Ca₄MgRu intermetallic in F4̄3m; r2SCAN meta-GGA; magnetic moment: 0.00 μB per atom
Sr3Cr2Si3O12 in Ia-3d; r2SCAN+U; formation energy: -3.07 eV per atom